DFT results

Task: estimate the PET-OMAD-S (machine-learned potential) result for In3PAs2 (space group P3m1).
Answer: formation enthalpy -0.19 eV atom⁻¹

Task: estimate the rev-vdW-DF2 result for SnGeSb4Te2S6 (space group Cm).
Answer: formation enthalpy -0.31 eV atom⁻¹

Q: What does PBEsol give for CdGeSn4S3Se3 (space group P2/m)?
A: The formation enthalpy is -0.40 eV atom⁻¹.

Task: estimate the revTPSS result for La3LuO6 (space group R-3) (remark: doubtful: it includes the strain energy of another functional's geometry).
Answer: formation enthalpy -3.49 eV atom⁻¹

Task: estimate the PBE result for MgCd2Zn3Se6 (space group P31m) (remark: doubtful: the cell isn't fully relaxed).
Answer: formation enthalpy -0.75 eV atom⁻¹

Task: estimate the SevenNet-0 (machine-learned potential) result for HfPt3Se8 (space group P2/m) (remark: doubtful: it includes the strain energy of another functional's geometry).
Answer: formation enthalpy -0.60 eV atom⁻¹

Task: estimate the PBE+D3(BJ) result for a two-dimensional structure of MnSnH3 (space group Cmcm) (1L).
Answer: formation enthalpy 0.22 eV atom⁻¹

Task: estimate the PBEsol result for C11b Zr2Pd.
Answer: formation enthalpy -0.49 eV atom⁻¹

Task: estimate the PBEsol result for Be2Zn6S6TeSe (space group Pm).
Answer: formation enthalpy -0.71 eV atom⁻¹

Task: estimate the PBE+D3(BJ) result for skippenite (Bi2Se2Te).
Answer: formation enthalpy -0.32 eV atom⁻¹
In the lab, Bi2Se2Te (R-3m) shows a formation enthalpy of -128 kJ/mol.

Q: What does PBE+D3(BJ) give for a sheet of WSSe (space group P3m1) (1 layer)?
A: The formation enthalpy is -0.63 eV atom⁻¹.

Task: estimate the PET-OMat-S (machine-learned potential) result for WMoTe4 (space group P2_1/m) (remark: doubtful: it includes the strain energy of another functional's geometry).
Answer: formation enthalpy -0.17 eV atom⁻¹